Calculated properties

| Crystal | Space group | Case | Method | Remark | CBM effective mass [mₑ] |
|---|---|---|---|---|---|
| ReSSe | P-1 | +2% biaxial strain in the (001) plane | LDA | doubtful | 0.68 |
| Al3GaO6 | Cm | under uniaxial strain of +1.6% in the [001] direction, other dimensions fixed | PW91 | - | 0.33 |
| Zn4GeSiO8 | I-4 | +3.6% shear strain between [001] and [100] | LDA | - | 0.30 |
| caesium silver bismuth chloride double perovskite | Fm-3m | (111) biaxial strain, ε∥ = -3.6%, ε⊥ = 0 | GLLB-SC | - | 0.38 |